With PBE, we obtain for ordered Ga$_{0.75}$Al$_{0.25}$ (space group No. 139) (at 4 GPa) a computed energy gap of 0.00 eV. Calculations on FeNiO2 (space group C2/m) with revPBE yield a formation energy from the elements of -0.76 eV/atom.